First-principles data

[PBEsol+DMFT at 600 K with a fixed double counting] Nb3AlC (space group Cmcm): magnetic-ion character at the poorer band edge in DMFT, set to 0 if gapless or if a wide band determines the gap = 0.00 %